Computed values

compound, space group, system, method, remark, surface energy σ [J/m²]
CdHgTe5Zn3, "Cm, No. 8", "(010) facet, 8.8 Å thick film", Stillinger-Weber (force field), -, 0.62
BiInO3, Pnma, "(001) surface, 8.4 Å film", GGA-PBEsol, -, 0.85
Al2Ge2O7, "P21/c, No. 14", "(010) facet, 14.4 Å thick film", HSE, doubtful: it includes the strain energy of another functional's geometry, 1.09
ordered SrMg0.5Zn0.5, "R3m, No. 160", "(11-20) facet, 4.7 Å thick film", HSE, doubtful: it includes the strain energy of another functional's geometry, 0.47